First-principles data

Formula  Space group  Theory  Remark  Result
FeSi-type CoGe  -  DFT (r2SCAN)  -  cell volume per atom 12.1 A^3/atom
mullite-type Bi2Al4O9(100) covered by face-centered cubic Ag(110)  -  r2SCAN+rVV10  this method failed a lab check: work of separation  work of separation 0.846 J m⁻²
monolayer SnSe2 contacted by AuIn2(111)  -  r2SCAN+rVV10  -  work per unit area to rigidly separate the interface 0.816 J m⁻²; interlayer spacing at the contact 2.30 Å; contact work function 4.24 eV; sheet-induced vacuum level shift 0.830 eV
tetragonal ZrO2(001) covered by fcc Au(111)  -  r2SCAN+rVV10  this method failed a lab check: work of separation  work of separation 0.637 J m⁻²
β-AlIn0.5Ga0.5O3/β-AlGaO3 on β-Ga2O3(−201)  -  a dielectric-dependent hybrid+SOC  this method failed a lab check: barrier for holes  valence band offset Ev(β-AlIn0.5Ga0.5O3) − Ev(β-AlGaO3) 0.406 eV
monolayer BiOI contacted by NbSe2  -  r2SCAN+rVV10  -  work per unit area to rigidly separate the interface 0.241 J m⁻²; interlayer spacing at the contact 3.56 Å; contact work function 5.78 eV; sheet-induced vacuum level shift -0.141 eV
cubic Ba2MgWO6(110) on tetragonal InGaP2(100) [zincblende (110)]  -  r2SCAN+rVV10 with HSE06 band edges  -  valence band offset Ev(Ba2MgWO6) − Ev(InGaP2) -2.69 eV; conduction band offset Ec(Ba2MgWO6) − Ec(InGaP2) -0.185 eV
rhombohedral NaLuS2(0001) on hexagonal MoSe2(0001)  -  r2SCAN+rVV10 with HSE06 band edges  -  valence band offset Ev(NaLuS2) − Ev(MoSe2) 0.868 eV; conduction band offset Ec(NaLuS2) − Ec(MoSe2) 2.71 eV
P63/mmc WSe2(0001) on Pbam Ca2SnO4(010)  -  r2SCAN+rVV10  -  work of separation 0.513 J m⁻²; shortest film–substrate distance 3.21 Å; interface dipole Δ 0.494 eV
rhombohedral InSe(0001) covered by β-BaCu4S3(010)  -  r2SCAN+rVV10  -  work of separation 0.353 J m⁻²; shortest film–substrate distance 3.44 Å; interface dipole Δ -1.17 eV
R-3m RbLuO2(0001) on P63/mmc MoSe2(0001)  -  r2SCAN+rVV10  -  work of separation 0.368 J m⁻²; shortest film–substrate distance 3.71 Å; interface dipole Δ -2.94 eV
Sc3SiTe2  C2/m  r2SCAN+rVV10  -  cell volume per atom 23.6 A^3/atom
PtSeTe/WTe2 vdW heterojunction  -  HSE06 with r2SCAN's spin-orbit shift  -  calculated band gap of WTe2 1.14 eV; calculated band gap of PtSeTe 1.13 eV
hexagonal Ba4Ta2O9(0001) on tetragonal CuAlS2(101)  -  r2SCAN+rVV10 with HSE06 band edges  -  valence band offset Ev(Ba4Ta2O9) − Ev(CuAlS2) -0.274 eV; conduction band offset Ec(Ba4Ta2O9) − Ec(CuAlS2) 2.19 eV
P63/mcm Ta5N6(0001) on Fm-3m LaSe(100)  -  r2SCAN+rVV10  -  work of separation 1.60 J m⁻²; shortest film–substrate distance 2.53 Å; ΔΦ (Ta5N6 relative to LaSe) 1.67 eV
Fm-3m MgO(100) on F-43m YNiSb(110), fit 3  -  r2SCAN+rVV10  -  work of separation 0.680 J m⁻²; shortest film–substrate distance 2.35 Å; interface dipole Δ -1.23 eV
monoclinic LaTaO4(100) on tetragonal CuGaSe2(110)  -  r2SCAN+rVV10 with HSE06 band edges  -  valence band offset Ev(LaTaO4) − Ev(CuGaSe2) -3.10 eV; conduction band offset Ec(LaTaO4) − Ec(CuGaSe2) 0.535 eV
Ge0.71875Si0.28125/Ge0.84375Si0.15625 interface, (110) orientation, at the in-plane lattice constant of Si0.25Ge0.75  -  HSE06+SOC  -  conduction band offset Ec(Si0.15625Ge0.84375) − Ec(Si0.28125Ge0.71875) 0.0599 eV; valence band offset Ev(Si0.28125Ge0.71875) − Ev(Si0.15625Ge0.84375) -0.122 eV; calculated band gap of Ge0.71875Si0.28125 0.948 eV; calculated band gap of Ge0.84375Si0.15625 0.885 eV
copper germanide CuGe  Imma  DFT (r2SCAN)  -  W_adh with Zn(0001) (DFT, r²SCAN) 1.08 J m⁻²; r²SCAN-calculated excess energy per unit area of the interface with Zn(0001) 0.21 J m⁻²; wetting ratio with the zinc (0001) surface calculated using the r²SCAN meta-GGA 1.392
cubic SrO(100) on InSe(0001) [P63/mmc]  -  r2SCAN+rVV10 with HSE06 band edges  -  valence band offset Ev(SrO) − Ev(InSe) 0.716 eV; conduction band offset Ec(SrO) − Ec(InSe) 4.37 eV
tetragonal AgAlSe2(101) covered by face-centered cubic Ag(110)  -  r2SCAN+rVV10  this method failed a lab check: work of separation  work of separation 1.24 J m⁻²
tetragonal ZrO2(001) on SiO2(110) [I-42d]  -  r2SCAN+rVV10 with HSE06 band edges  -  valence band offset Ev(ZrO2) − Ev(SiO2) 0.821 eV; conduction band offset Ec(ZrO2) − Ec(SiO2) -1.31 eV
film of hexagonal Mg(10-11) on orthorhombic Ca2Ge(001)  -  r2SCAN+rVV10 with HSE06 band edges  this method failed a lab check: a barrier's change between two metals on one substrate  n-type barrier height 0.368 eV; p-type barrier height 0.327 eV
Nb5Al2C3  R-3m  DFT (r2SCAN)  -  density 6.63 g/cm3; decomposition energy ΔEd (compound minus competing phases) 1 meV atom⁻¹; cohesive energy per atom 6.84 eV/atom; DOS at EF 0.29 per eV per atom